Crystal; Space group; Case; Method; Result
stannite Cu2HgGeS4; I-42m; Cd substituting for Cu, 1 in 8; DFT-PBEsol; substitution energy E_sub 0.39 eV
Hf2Se3; P21/m; (010) surface, 11.0 Å film; DFT-HSE06; ionisation energy 4.37 eV
Bi3Ti4Sb; R3; -; HSE12s; average volume per atom 20.6 Å3/atom
InAu2Zr2; P42/mnm; -; DFT-HSE06; average DOS within approximately ±0.4 eV of the Fermi level 0.461 states/eV per atom
Bi2NiTi6; P31m; O_i[0] center, 27-atom cell; MGGAC; average DOS within approximately ±0.4 eV of the Fermi level 0.793 states/eV per atom
Rb3RhF6; P-1; neutral F vacancy (site 1 of 3), 30-atom cell; DFT-PBEsol; "average outward displacement of the defect's nearest neighbors -0.259 Å; largest displacement magnitude among host-lattice atoms 0.541 Å"
Al2Ga3InN6; P3m1; Cd_Ga center (site 1 of 3), 1 in 12; DFT (LDA); "theoretical widest DOS gap near the Fermi level EF 1.167 eV; theoretical energy of the lowest unoccupied state relative to the highest occupied state 0.000 eV"
Al4CuNi2Co; R-3m; Pd_Ni center, 1 in 8; DFT-r2SCAN; average DOS within approximately ±0.4 eV of the Fermi level 0.360 states/eV per atom
Y2AlCo2Ir; C2/m; -; DFT-r2SCAN; average volume per atom 16.5 Å3/atom
CrAsTe; Pca21; -; DFT-r2SCAN; average volume per atom 21.8 Å3/atom
In2NbTa2Se6; R32; -; MACE-MPA-0 (machine-learned potential); incompressibility 42 GPa
CuCaSrGe2Si; Fmmm; Ca_Sr[0] center, 24-atom cell; DFT-r2SCAN; "average outward displacement of the defect's nearest neighbors -0.026 Å; largest displacement magnitude among host-lattice atoms 0.033 Å"
HgGeSe; Pmn21; (100) face, 9.7 Å film; DFT-HSE06; theoretical Eg^dir 1.120 eV
Cs2AgBiI4Br2; I4/mmm; -; DFT-r2SCAN; average volume per atom 41.9 Å3/atom
BaTiSe3 (barium titanium selenide); P3m1; (11-20) face, 4.5 Å film; MS2; electron affinity (EA) 3.31 eV
TiV5; Cmmm; -; MEAM (force field); average volume per atom 14.4 Å3/atom